Task: estimate the PBEsol result for a neutral Sn-on-Si antisite (site 4 of 6) in Si3GeSn2 in P1 (24-atom cell).
Answer: average outward displacement of the defect's nearest neighbors 0.151 angstrom and maximum host-atom displacement 0.192 angstrom

Q: What does PBEsol give for a P_{Ga} (q = 0) center in rhombohedral gallium phosphide in R3̄m (28-atom supercell at +0.75% (0001) epitaxial strain)?
A: The average outward displacement of the defect's nearest neighbors is 0.040 angstrom and the maximum host-atom displacement is 0.143 angstrom.

Task: estimate the PBE+D3(BJ) result for a V_{W} (q = 0) center (next to 6 Se) in trigonal W₂SSe₃ in P3̄m1 (36 atoms per supercell).
Answer: average outward displacement of the defect's nearest neighbors -0.073 angstrom and maximum host-atom displacement 0.083 angstrom

Task: estimate the PBE+D3(BJ) result for a neutral Hf vacancy (site 2 of 2) in Hf3SnS8 in P-3m1 (36-atom cell).
Answer: average outward displacement of the defect's nearest neighbors -0.118 angstrom and maximum host-atom displacement 0.124 angstrom

Task: estimate the LDA result for a V_{S} (q = 0) center (site 2 of 5) in rhombohedral Cd₇S₅Te₂ in R3m (42 atoms per supercell).
Answer: average outward displacement of the defect's nearest neighbors -0.382 angstrom and maximum host-atom displacement 0.988 angstrom

Task: estimate the PBE result for a V_{Zn} (q = 0) center (site 2 of 3) in trigonal MgZn₃O₄ in P3m1 (32 atoms per supercell).
Answer: average outward displacement of the defect's nearest neighbors 0.189 angstrom and maximum host-atom displacement 0.278 angstrom

Q: What does PBE give for a V_{C} (q = 0) center (next to 2 Hf and 3 Ta) in hexagonal TaHfC₂ in P6̄m2 (32 atoms per supercell)?
A: The average outward displacement of the defect's nearest neighbors is 0.030 angstrom and the maximum host-atom displacement is 0.060 angstrom.

Q: What does PBE give for a neutral Mo-on-W antisite in WMo in P4/mmm (under +0.75% of biaxial strain in the (001) plane, 32-atom cell)?
A: The average outward displacement of the defect's nearest neighbors is -0.002 angstrom and the maximum host-atom displacement is 0.002 angstrom.

Task: estimate the PBEsol result for a neutral N vacancy in wurtzite InN in P63mc (under -1.5% of biaxial strain in the (0001) plane, 36-atom cell).
Answer: average outward displacement of the defect's nearest neighbors -0.069 angstrom and maximum host-atom displacement 0.082 angstrom

Q: What does PBE give for a V_{Si} (q = 0) center in orthorhombic ZnSiH₆ in Imma (32 atoms per supercell)?
A: The average outward displacement of the defect's nearest neighbors is -0.238 angstrom and the maximum host-atom displacement is 1.356 angstrom.

Task: estimate the PBE result for an Al_{In} (q = 0) center in tetragonal In₂AlAs₃ in I4̄m2 (30 atoms per supercell).
Answer: average outward displacement of the defect's nearest neighbors -0.149 angstrom and maximum host-atom displacement 0.154 angstrom

Task: estimate the PBE result for a Ta_{Nb} (q = 0) center in rhombohedral Li₂TaNbO₆ in R3 (40 atoms per supercell).
Answer: average outward displacement of the defect's nearest neighbors 0.000 angstrom and maximum host-atom displacement 0.041 angstrom

Task: estimate the rev-vdW-DF2 result for a V_{Ge} (q = 0) center (site 1 of 3) in monoclinic SnGe₃Se₄ in Pm (32 atoms per supercell).
Answer: average outward displacement of the defect's nearest neighbors 0.000 angstrom and maximum host-atom displacement 0.254 angstrom

Q: What does PBE give for a neutral Hf vacancy (site 1 of 2) in GeHf3O8 in C2 (24-atom cell)?
A: The average outward displacement of the defect's nearest neighbors is -0.118 angstrom and the maximum host-atom displacement is 1.291 angstrom.

Task: estimate the LDA result for a neutral Pb-on-Al antisite in AlPb2VO6 in Amm2 (40-atom cell).
Answer: average outward displacement of the defect's nearest neighbors 0.133 angstrom and maximum host-atom displacement 0.178 angstrom

Q: What does PBEsol give for a Cu_{Al} (q = 0) center (next to 4 Cu and 8 Pt) in monoclinic Pt₅AgCu₃Al₃ in P2/m (24 atoms per supercell)?
A: The average outward displacement of the defect's nearest neighbors is -0.003 angstrom and the maximum host-atom displacement is 0.074 angstrom.